DFT (PBEsol) run on Ba₂NbMoO₆ (space group Fm3̄m), at 10 GPa (remark: not the ground state) finished: mean density of states in a window of roughly ±0.2 eV centred on E_F = 0.337 states/eV per atom, spin polarization near the Fermi level = 7.20 %
hybrid DFT (HSE06) run on Co₂BiCu₂In (space group P3m1) finished: mean density of states in a window of roughly ±0.2 eV centred on E_F = 0.326 states/eV per atom, spin polarization near the Fermi level = -14.88 %, maximum spin magnetic moment on a single atom = 1.870 μB
DFT (r2SCAN) run on TiNbSb (space group P4/nmm) finished: v_t (polycrystal) = 3.252 km/s, Θ_D (elastic) = 405.8 K
hybrid DFT (HSE06) run on Pd3PtCu4 (space group P4/mmm), P4/mmm order with 50% unlike pairs finished: calculated energy band gap = 0.00 eV
DFT (r2SCAN) run on Na₂CdGeSe₂Te₂ (space group Fmm2) finished: ρ = 4.118 g/cm³, ⟨d_NN⟩ = 2.590 Å, lattice parameter along the a axis = 8.418 Å, b-axis lattice constant = 8.824 Å, cell parameter along the c axis = 13.99 Å, average Na-site bond length (4 nearest neighbors) = 2.941 Å
DFT (PBEsol) run on Sn₂Cd₃Se₂Te₃ (space group C2/m), at the lattice parameters of Sn₂Ge₃Se₂Te₃ finished: mean density of states in a window of roughly ±0.2 eV centred on E_F = 0.162 states/eV per atom
DFT (PBEsol) run on CsKZn2Sb2 (space group P-3m1) finished: ρ = 4.599 g/cm³, ⟨d_NN⟩ = 3.008 Å, lattice parameter along the a axis = 4.519 Å, cell parameter along the c axis = 11.15 Å, average Sb-site bond length (3 nearest neighbors) = 2.609 Å
hybrid DFT (HSE06) run on AgMn₂GaSe₄ (space group I4̄2m), at the lattice parameters of AgZn₂GaSe₄ finished: maximum spin magnetic moment on a single atom = 4.476 μB
r2SCAN+rVV10 run on ordered ZnS₀.₇₅Se₀.₂₅ (space group Amm2) finished: ΔH_f = -0.59 eV atom⁻¹
WC run on NbTi2Si2C5 (space group P3m1) finished: ΔH_f = -0.05 eV atom⁻¹
DFT (PBEsol) run on CaIn₅O₈ (space group F4̄3m), at 15 GPa finished: mean density of states in a window of roughly ±0.4 eV centred on E_F = 0.080 states/eV per atom
SevenNet-l3i5 (machine-learned potential) run on MoCrPt₆ (space group P4/mmm) finished: bulk elastic modulus = 223 GPa